First-principles data

## RuIr2 (space group P-3m1, no. 164)
LDA results
DOS near E_F (about ±0.2 eV): 0.882 states/eV per atom
average v_F: 6.600 10⁵ m/s
Drude ħω_p (rms average over x, y and z): 9.769 eV
unscreened plasma energy in the basal plane: 10.19 eV
ħω_p,c: 8.864 eV
bulk resistivity × MFP, directional mean: 4.023 10⁻¹⁶ Ω m²

## VRu2Mg (space group Fm-3m, no. 225), pressurized to 10 GPa
PBEsol results
DOS near E_F (about ±0.2 eV): 0.850 states/eV per atom
average v_F: 3.631 10⁵ m/s

## WTiO4 (space group Imm2, no. 44)
PBEsol results
DOS near E_F (about ±0.2 eV): 0.292 states/eV per atom
G_VRH: 32.61 GPa
Young's modulus E in the Hill approximation: 87.06 GPa
Poisson's ratio (Voigt–Reuss–Hill average): 0.335
longitudinal sound speed in the polycrystalline material: 5.077 km/s
transverse elastic wave velocity in the polycrystal: 2.528 km/s

## AuCu3Zn4 (space group P4/mmm, no. 123), strained +4.5% in shear between [100] and [001]
r²SCAN+SOC results
DOS near E_F (about ±0.2 eV): 0.246 states/eV per atom
energy difference ΔE with respect to the unstrained lattice: 7.363 meV per atom
shear stress: 3.851 GPa

## Nb6PtAl (space group Pm-3, no. 200)
r²SCAN+SOC results
DOS near E_F (about ±0.2 eV): 1.338 states/eV per atom

## Nb6IrNi (space group Pm-3)
SCAN results
DOS near E_F (about ±0.2 eV): 0.739 states/eV per atom

## LuPd2Sn (space group Fm-3m), on the lattice of ScPd2Sn
LDA results
DOS near E_F (about ±0.2 eV): 0.429 states/eV per atom
average v_F: 5.512 10⁵ m/s

## NaRbAu2 (space group P4/mmm)
OFR2 results
DOS near E_F (about ±0.2 eV): 0.114 states/eV per atom

## HfNb2Mo5 (space group I4/mmm, no. 139)
r2SCAN results
DOS near E_F (about ±0.2 eV): 0.687 states/eV per atom

## Cu3Au-type MnNi3, +0.8% (001) biaxial strain
rSCAN results
DOS near E_F (about ±0.2 eV): 0.503 states/eV per atom
average v_F: 4.569 10⁵ m/s
spin polarization around the Fermi energy: -29.13 %
largest single-site spin moment (m_max): 3.623 μ_B
experiment: unstrained MnNi3 (Cu3Au type, ordered, Pm-3m): ordered moment = 3.18 μB (for Mn, 298 K, neutron diffraction)

## GaAlNAs (space group R3m), +3.6% shear strain between [0001] and [11-20]
HSE06 results
DOS near E_F (about ±0.2 eV): 0.112 states/eV per atom

## CaScAu2Ga2 (space group P-3m1, no. 164), pressurized to 8 GPa
vdW-DF3-opt1 results
DOS near E_F (about ±0.2 eV): 0.378 states/eV per atom

## Ti2N (dititanium nitride) (space group Cmcm, no. 63)
OFR2 results
DOS near E_F (about ±0.2 eV): 0.475 states/eV per atom

## TiTaHfRu3 (space group P3m1, no. 156), at the lattice parameters of TiTaNbRu3
SOGGA results
DOS near E_F (about ±0.2 eV): 0.579 states/eV per atom

## Y3AgAl5 (space group P-62m, no. 189)
r2SCAN results
DOS near E_F (about ±0.2 eV): 0.352 states/eV per atom

## C49 TiSi2 (space group Cmcm), +4.5% uniaxial strain along [001], other dimensions held
rMS-RPBEl results
DOS near E_F (about ±0.2 eV): 0.277 states/eV per atom
energy difference ΔE with respect to the unstrained lattice: 26.09 meV per atom
uniaxial stress (tension positive): 12.47 GPa